Computed values

Ba3CaP4As4 (Cm); HSE06 (remark: doubtful: it includes the strain energy of another functional's geometry); energy relative to the composition-weighted average of BaPAs and CaPAs in their P21/m forms: 20.95 meV/atom
monoclinic ordered Ba₀.₂₅Ca₀.₇₅PAs (#8); BEEF-vdW; energy relative to the composition-weighted average of BaPAs and CaPAs in their P21/m forms: 28.14 meV/atom